Compound; Symmetry; Theory; Result
cubic Co₇Pd; Fm3̄m; r²SCAN; magnetic moment 1.71 μB per atom
HfCuAg2; Cmcm; r²SCAN; formation energy 0.05 eV per atom
orthorhombic TaMnAl; Cmcm; r²SCAN; magnetisation μ0M in r2SCAN 0.00 T
monoclinic PbCu₂O₂; C2/c; r²SCAN; bulk modulus 59 GPa